Calculated properties

compound	system	functional	work function Φ [eV]
V₂MoMn	(110)-oriented film, about 8 Å thick, with iron in place of the outermost manganese	PBEsol	4.74
Co₂PtSi₂	(100)-oriented film, slab thickness of about 13 Å, indexed in the ordered cell, Co atoms nearest the surface replaced with Ru	OFR2	4.54